Computed values

compound & system & method & remark & result \\
\hline
the aqueous cleavage of the Sn-O bond of Sn(CH3)(OH)2-OSn(OH)2CH3 (a cluster model of a tin-oxo resist) by H2PO4⁻ & 3 further explicit waters, etchant at 1 mol/L, a path on which the metal first binds the new group & ωB97M-V/SMD//B3LYP-D4 & this method missed its lab check; the vibrations don't confirm a saddle; includes the metal's uptake of water; the metal may hold too few waters; forms with a further bridge, which can be much lower, were left out & relative electronic energy of TS1 (Sn–O bond forming, separated reactants = 0) -76.0 kJ/mol \\
cleavage of the Ge–Si bond by aqueous OH⁻ in the Ge(SiH$_{3}$)$_{2}$(OH)-SiH$_{3}$ cluster model of SiGe & 3 further explicit waters, etchant at 1 mol/L, direct path with no adduct & ωB97M-V/SMD//B3LYP-D4 & this method missed its lab check; no saddle was found, so a constrained structure stands in for it & electronic energy of the first transition state relative to the separated reactants (Ge-O forms, Ge-Si breaks and H transfer) 21.3 kJ/mol \\
aqueous-phase Si–C scission by F⁻ in the SiF$_{3}$-CH$_{2}$SiH$_{3}$ cluster model of SiC or SiCO & 3 further explicit waters, etchant at 1 mol/L, associative path & ωB97M-V/SMD//B3LYP-D4 & this method missed its lab check; no saddle was found, so a constrained structure stands in for it & relative electronic energy of TS1 (Si–F bond forming, separated reactants = 0) -24.8 kJ/mol \\
oxidation by the HO$_{2}$⁻ anion in water of the Si-Ge bond in a Si(OSiH$_{3}$)$_{2}$(GeH$_{3}$)-GeH$_{3}$ cluster representing SiGe with a native oxide layer & 3 further explicit waters, etchant at 1 mol/L, multistep oxidation & ωB97M-V/SMD//B3LYP-D4 & this method missed its lab check; no saddle was found, so a constrained structure stands in for it & relative electronic energy of TS1 (Si–O bond forming, separated reactants = 0) -27.7 kJ/mol \\
H$_{3}$PO$_{4}$-assisted hydrolysis of the Si–N bond in the silicon nitride cluster model SiF$_{3}$-NHSiH$_{3}$ in aqueous solution & 3 further explicit waters, etchant at 1 mol/L, associative path & ωB97M-V/SMD//B3LYP-D4 & this method missed its lab check; no saddle was found, so a constrained structure stands in for it & relative electronic energy of TS1 (Si–O bond forming, separated reactants = 0) -27.1 kJ/mol; electronic energy of the sixth transition state relative to the separated reactants (Si-N breaks) -51.0 kJ/mol \\
the aqueous cleavage of the Ge-Ge bond of Ge(GeH3)2F-GeH3 (a cluster model of germanium) by HF2⁻ & 3 further explicit waters, etchant at 1 mol/L, associative path & ωB97M-V/SMD//B3LYP-D4 & this method missed its lab check; no saddle was found, so a constrained structure stands in for it & relative electronic energy of TS1 (Ge–F bond forming, separated reactants = 0) -12.8 kJ/mol \\
aqueous cleavage of the Sn-O bond of Sn(OH)3-OIn(OH)2(H2O) (a cluster model of an oxide of In, Ga, Zn or Sn, such as IGZO or ITO) by oxalic acid & 3 further explicit waters, etchant at 1 mol/L, a path on which the metal first binds the new group & ωB97M-V/SMD//B3LYP-D4 & this method missed its lab check; the vibrations don't confirm a saddle; includes the metal's uptake of water; the metal may hold too few waters; forms with a further bridge, which can be much lower, were left out & relative electronic energy of TS1 (Sn–O bond forming, separated reactants = 0) -87.5 kJ/mol \\
F⁻-mediated Ge–Ge scission of GeH(GeH$_{3}$)(SiH$_{3}$)-GeH$_{3}$ (a cluster representing SiGe) in aqueous medium & 3 further explicit waters, etchant at 1 mol/L, direct path with no adduct & ωB97M-V/SMD//B3LYP-D4 & this method missed its lab check; no saddle was found, so a constrained structure stands in for it & electronic energy of the first transition state relative to the separated reactants (Ge-F forms and Ge-Ge breaks) 92.3 kJ/mol \\
aqueous cleavage of the Hf-N bond of Hf(NH2)3-NHHf(NH2)3 (a cluster model of a nitrogen-rich nitride of Hf) by HCl & 3 further explicit waters, etchant at 1 mol/L, its parts already together, a path on which the metal first binds the new group & ωB97M-V/SMD//B3LYP-D4 & this method missed its lab check; the vibrations don't confirm a saddle; includes the metal's uptake of water; the metal may hold too few waters; forms with a further bridge, which can be much lower, were left out & relative electronic energy of TS1 (Hf–Cl bond forming, separated reactants = 0) -532.9 kJ/mol \\
cleavage of the Si–Ge bond by aqueous OH⁻ in the SiF$_{3}$-GeH$_{3}$ cluster model of SiGe & 3 further explicit waters, etchant at 1 mol/L, associative path & ωB97M-V/SMD//B3LYP-D4 & this method missed its lab check; no saddle was found, so a constrained structure stands in for it & relative electronic energy of TS1 (Si–O bond forming, separated reactants = 0) -19.6 kJ/mol; electronic energy of the fourth transition state relative to the separated reactants (Si-O forms) -91.0 kJ/mol \\
rupture of the Ge–H bond in Ge(GeH$_{3}$)$_{2}$(OH)-H (a cluster representing germanium) on reaction with HF$_{2}$⁻ in aqueous medium & 3 further explicit waters, etchant at 1 mol/L, associative path & ωB97M-V/SMD//B3LYP-D4 & this method missed its lab check; no saddle was found, so a constrained structure stands in for it & relative electronic energy of TS1 (Ge–F bond forming, separated reactants = 0) 0.4 kJ/mol \\
silicon–fluorine bond cleavage in SiF$_{3}$-F by NH$_{3}$ under aqueous conditions & 3 further explicit waters, etchant at 1 mol/L, associative path & ωB97M-V/SMD//B3LYP-D4 & this method missed its lab check; no saddle was found, so a constrained structure stands in for it & ΔE$_{elec}$ of TS1 (Si–O formation, 2 H transfers) vs. separated reactants -16.1 kJ/mol \\
aqueous etch step in which OH⁻ breaks the Si-O bond of the SiF$_{3}$-OSi(CH$_{3}$)$_{3}$ cluster (a model for a silylated oxide or low-k layer) & 3 further explicit waters, etchant at 1 mol/L, associative path & ωB97M-V/SMD//B3LYP-D4 & this method missed its lab check; no saddle was found, so a constrained structure stands in for it & electronic energy of the first transition state (Si–O bond formation with hydrogen transfer) with respect to the isolated reactants -27.2 kJ/mol \\
the aqueous cleavage of the Ga-As bond of Ga(OH)2(H2O)-AsH2 (a cluster model of GaAs) by H3PO4 & 1 further explicit water, etchant at 1 mol/L, a path on which the metal first binds the new group & ωB97M-V/SMD//B3LYP-D4 & this method missed its lab check; includes the metal's uptake of water; the metal may hold too few waters & relative electronic energy of TS1 (Ga–O bond forming, separated reactants = 0) -60.6 kJ/mol; relative electronic energy of IM1 with the bond uncleaved and a new non-water group on the metal center (separated reactants as zero) -114.1 kJ/mol; ΔE(TS2, 2 H transfers) relative to separated reactants -26.1 kJ/mol; electronic energy of the second intermediate (bond intact, new non-water ligand on the metal) relative to separated reactants -68.2 kJ/mol; relative electronic energy of TS3 (Ga-As scission, separated reactants set to zero) -78.7 kJ/mol; electronic energy of the product complex relative to the isolated reactants -85.5 kJ/mol \\
aqueous cleavage of the Si-O bond of Si(OH)2-O in the ring Si(OH)2O(Si(OH)2O) (a cluster model of strained SiO2) by H3PO4 & 3 further explicit waters, etchant at 1 mol/L, associative path & ωB97M-V/SMD//B3LYP-D4 & this method missed its lab check; a structure keeps a stray imaginary mode & relative electronic energy of TS1 (Si–O bond forming, separated reactants = 0) -43.1 kJ/mol \\
wet-etch step in which acid hydrolysis with H$_{3}$O⁺(aq) breaks the Si-O bond of SiF$_{3}$-OB(OH)$_{2}$ (model cluster for borosilicate glass) & 3 further explicit waters, etchant at 1 mol/L, associative path & ωB97M-V/SMD//B3LYP-D4 & this method missed its lab check; no saddle was found, so a constrained structure stands in for it; probably too high, as the hydronium must stay beside the bond & relative electronic energy of TS1 (Si–O bond forming, separated reactants = 0) -18.6 kJ/mol \\
F⁻ attack on the germanium model cluster GeHF$_{2}$-GeH$_{3}$ with Ge–Ge bond rupture in aqueous solution & 3 further explicit waters, etchant at 1 mol/L, associative path & ωB97M-V/SMD//B3LYP-D4 & this method missed its lab check; no saddle was found, so a constrained structure stands in for it & relative electronic energy of TS1 (Ge–F bond forming, separated reactants = 0) -27.3 kJ/mol \\
the aqueous cleavage of the Si-N bond of SiF3-NHSiH3 (a cluster model of silicon nitride) by water (helped by ethylenediamine) & 3 further explicit waters, etchant at 1 mol/L, associative path & ωB97M-V/SMD//B3LYP-D4 & this method missed its lab check; no saddle was found, so a constrained structure stands in for it & relative electronic energy of TS1 (Si–O bond forming, separated reactants = 0) -31.4 kJ/mol \\
the aqueous cleavage of the Si-O bond of C8H24O4Si4 (SMILES C[Si]1(C)O[Si](C)(C)O[Si:1](C)(C)[O:2][Si](C)(C)O1, between its mapped atoms) by acid hydrolysis with H3O⁺ & 3 further explicit waters, etchant at 1 mol/L, associative path & ωB97M-V/SMD//B3LYP-D4 & this method missed its lab check; a structure keeps a stray imaginary mode; probably too high, as the hydronium must stay beside the bond & electronic energy of the first transition state (Si–O bond formation with hydrogen transfer) with respect to the isolated reactants 17.8 kJ/mol \\
the aqueous cleavage of the Si-Sb bond of SiH2(OH)-SbH2 (a cluster model of antimony-doped silicon) by HF2⁻ & 3 further explicit waters, etchant at 1 mol/L, associative path & ωB97M-V/SMD//B3LYP-D4 & this method missed its lab check; the vibrations don't confirm a saddle & relative electronic energy of TS1 (Si–F bond forming, separated reactants = 0) -10.6 kJ/mol \\
the aqueous cleavage of the Si-Br bond of Si(SiH3)3-Br (a cluster model of silicon after a halogen's etch) by acid hydrolysis with H3O⁺ & 3 further explicit waters, etchant at 1 mol/L, associative path & ωB97M-V/SMD//B3LYP-D4 & this method missed its lab check; no saddle was found, so a constrained structure stands in for it; probably too high, as the hydronium must stay beside the bond & relative electronic energy of TS1 (Si–O bond forming, separated reactants = 0) -3.7 kJ/mol; electronic energy ΔE$_{el}$ of the second TS (H transfer with rupture of the Si–Br bond) referenced to the infinitely separated reactants 29.0 kJ/mol \\
the aqueous cleavage of the Hf-O bond of Hf(OH)3-OTi(OH)3 (a cluster model of doped or mixed HfO2) by HF2⁻ & 3 further explicit waters, etchant at 1 mol/L, a path on which the metal first binds the new group & ωB97M-V/SMD//B3LYP-D4 & this method missed its lab check; the vibrations don't confirm a saddle; includes the metal's uptake of water; the metal may hold too few waters; forms with a further bridge, which can be much lower, were left out & relative electronic energy of TS1 (Hf–F bond forming, separated reactants = 0) -107.6 kJ/mol \\
the aqueous oxidation of the Ge-Si bond of Ge(OSiH3)3-SiH3 (a cluster model of SiGe under its native oxide) by HO2⁻ & 3 further explicit waters, etchant at 1 mol/L, multistep oxidation & ωB97M-V/SMD//B3LYP-D4 & this method missed its lab check; the vibrations don't confirm a saddle & relative electronic energy of TS1 (Ge–O bond forming, separated reactants = 0) -33.4 kJ/mol \\
Si nitride Si-N bond cleavage by F⁻ (SiF$_{3}$-NHSiH$_{3}$ cluster, water as solvent) & 3 further explicit waters, etchant at 1 mol/L, associative path & ωB97M-V/SMD//B3LYP-D4 & this method missed its lab check; the vibrations don't confirm a saddle & relative electronic energy of TS1 (Si–F bond forming, separated reactants = 0) -33.2 kJ/mol \\
oxidation of the Ge–S bond in the GeS$_{2}$ cluster model GeH$_{2}$(OH)-SGeH$_{3}$ by H$_{2}$O$_{2}$ in aqueous solution & 3 further explicit waters, etchant at 1 mol/L, multistep oxidation & ωB97M-V/SMD//B3LYP-D4 & this method missed its lab check; probably too high, as this functional overestimates saddles with a long O-O bond & electronic energy of the first transition state relative to the separated reactants (S-O forms, O-O breaks and 2 H transfers) 112.5 kJ/mol \\
aqueous cleavage of the B-O bond of [B(OH)F2-OSiH3]⁻ (a cluster model of borosilicate glass) by F⁻ & 3 further explicit waters, etchant at 1 mol/L, dissociative path & ωB97M-V/SMD//B3LYP-D4 & this method missed its lab check; no saddle was found, so a constrained structure stands in for it; continuum solvation is poor at so high a charge & electronic energy of the first transition state relative to the separated reactants (B-O breaks) 61.7 kJ/mol; E$_{el}$(TS2, B–F forming) − E$_{el}$(separated reactants) 64.4 kJ/mol \\
the aqueous cleavage of the Ge-O bond of GeH3-OH by F⁻ & 3 further explicit waters, etchant at 1 mol/L, associative path & ωB97M-V/SMD//B3LYP-D4 & this method missed its lab check; no saddle was found, so a constrained structure stands in for it & relative electronic energy of TS1 (Ge–F bond forming, separated reactants = 0) -11.1 kJ/mol; electronic energy ΔE$_{el}$ of the second TS (H transfer with rupture of the Ge–O bond) referenced to the infinitely separated reactants 37.1 kJ/mol \\
water-mediated B–F bond cleavage in aqueous [B(OH)F$_{2}$–F]⁻ & 3 further explicit waters, in pure water, dissociative path & ωB97M-V/SMD//B3LYP-D4 & this method missed its lab check; no saddle was found, so a constrained structure stands in for it & electronic energy of the first transition state relative to the separated reactants (B-F breaks) 57.2 kJ/mol; electronic energy of the second transition state relative to the separated reactants (B-O forms and H transfer) 46.6 kJ/mol \\
aqueous oxidation of the Si-H bond of Si(SiH3)(CH3)(OH)-H (a cluster model of silicon with carbon) by HO2⁻ & 3 further explicit waters, etchant at 1 mol/L, multistep oxidation & ωB97M-V/SMD//B3LYP-D4 & this method missed its lab check; no saddle was found, so a constrained structure stands in for it & relative electronic energy of TS1 (Si–O bond forming, separated reactants = 0) -20.6 kJ/mol \\
aqueous cleavage of the Si-N bond of SiF3-NHSiH3 (a cluster model of silicon nitride) by NH2OH (by its O) & 3 further explicit waters, etchant at 1 mol/L, associative path & ωB97M-V/SMD//B3LYP-D4 & this method missed its lab check; no saddle was found, so a constrained structure stands in for it & relative electronic energy of TS1 (Si–O bond forming, separated reactants = 0) -29.5 kJ/mol \\
Si-O bond breaking by F⁻(aq) in SiO$_{2}$ modeled as a SiF$_{3}$-OSi(OSiH$_{3}$)$_{3}$ cluster & 3 further explicit waters, etchant at 1 mol/L, associative path & ωB97M-V/SMD//B3LYP-D4 & this method missed its lab check; no saddle was found, so a constrained structure stands in for it & relative electronic energy of TS1 (Si–F bond forming, separated reactants = 0) -40.2 kJ/mol \\
HCl-mediated Ge–O cleavage of GeF$_{3}$-OSiH$_{3}$ in water (cluster model for the oxide of SiGe) & 3 further explicit waters, etchant at 1 mol/L, its parts already together, associative path & ωB97M-V/SMD//B3LYP-D4 & this method missed its lab check; no saddle was found, so a constrained structure stands in for it & relative electronic energy of TS1 (Ge–Cl bond forming, separated reactants = 0) -26.0 kJ/mol \\